Computed values

* A-La2O3, C(La), charge +3, spin 1, about C1 symmetry, nucleus: La with 7 O at 2.29 to 2.71 Å, 6.38 Å from the atom with the most spin: DD-PBE0 on HSE06 geometries (remark: a lower, rearranged state exists; not fully relaxed; the isotropic part lacks core polarization) isotropic ¹³⁹La hyperfine coupling a 3.89 MHz, axial ¹³⁹La hyperfine coupling b (A∥ = a + 2b) 17.6 MHz